First-principles data

| formula | space group | system | functional | remark | result |
|---|---|---|---|---|---|
| zinc-blende GaAs | F-43m | Ga vacancy defect, charge 0, spin 3/2, about C3v symmetry, nucleus: As with 4 Ga at 2.45 to 2.47 Å, 6.9 Å from the atom with the most spin, mean of 6 alike | PBEsol on HSE06 geometries | not a gapped ground state in this method | ⁷⁵As nuclear quadrupole coupling constant 10.3 MHz; spin density integrated over the atom's Voronoi cell 0.043 electrons |
| the gas-phase reaction SiH3N(CH3)2 → SiH2N(CH3)2 + H | - | - | a collision-limit estimate on ωB97M(2)//PBE0-D3(BJ) with Lindemann falloff | not checked against measurements | log10 of the upper limit to the rate constant in s⁻¹ at 300 °C in 100 Pa of N<sub>2</sub> -17.4 |
| a-Al<sub>2</sub>O<sub>3</sub> slab with 7.2 surface OH per nm² | - | reaction O-H* + MoO2Br2 → O-MoO2Br* + HBr at a full inhibitor layer of bis(dimethylamino)dimethylsilane (bound by SiMe2(NMe2)2 + H* → SiC4H12N* + C2H7N; 1.8 per nm²), 1.11 nm² cell | HSE06-D3(BJ)//r2SCAN+rVV10 | not checked against measurements; one patch of a glass that a learned potential made; the slab has a lower form | overall reaction energy, separated reactants to separated products -0.35 eV |
| chlorine substituting for oxygen in amorphous indium gallium zinc oxide (In:Ga:Zn = 1:2:1) | - | at an O site originally bonded to Ga at 1.85 Å, Zn at 1.94 Å, In at 2.27 Å | HSE06 (relaxed in HSE06) | a learned potential made the glass; not checked against measurements; one site in one model | reaction energy ΔE for V_O (charge 0) + ½Cl<sub>2</sub> → filled site (charge +1) with E<sub>F</sub> at the conduction band minimum (negative if favourable) -2.11 eV; reaction energy ΔE for V_O (charge +2) + ½Cl<sub>2</sub> → filled site (charge +1) with E<sub>F</sub> at the conduction band minimum (negative if favourable) -3.35 eV |
| non-crystalline In–Ga–Zn oxide with [In]:[Ga]:[Zn] = 5:1:3 | - | O atom (bonded to 3 In; 3.19 Å from the defect) at interstitial H (charge -1; as a hydroxyl; nearest metals Zn at 2.4 Å, Ga at 2.5 Å, In at 2.6 Å, In at 2.7 Å and In at 2.8 Å) | LAK on r2SCAN geometries | such values missed their lab check; a learned potential made the glass; metals trap two of the electrons, and in HSE06 such forms are almost never as stable as charge +1 | ¹⁷O quadrupole coupling constant (C_Q) 4.97 MHz |
| reaction Ru(CH3)Cp(CO)2(g) + 8 CH3CH(CH3)OH(g) → Ru(s) + 8 CH3C(CH2)OH(g) + 2 CO(g) + 6 CH4(g) | - | - | optB88-vdW//rev-vdW-DF2 | this method missed its lab check, putting depositions too far uphill | reaction energy (electronic) 4.49 eV; reaction Gibbs energy at 200 °C with all gaseous species at partial pressures of 1 bar -1.20 eV; reaction Gibbs energy at 300 °C with all gaseous species at partial pressures of 1 bar -2.24 eV; reaction Gibbs energy at 400 °C with all gaseous species at partial pressures of 1 bar -3.27 eV |
| NbTe<sub>4</sub> | P4/mcc | r2SCAN structure | LAK | without dispersion, so weakly bound layers or chains may lie too far apart | mean Fermi velocity v<sub>F</sub> 4.95 ×10⁵ m/s |
| gaseous ZnHEt | - | name: ethylhydridozinc | CCSD(T)//ωB97X-D3(BJ) | not checked against measurements | first vertical ionization energy 9.45 eV; ionization energy (adiabatic) 8.86 eV |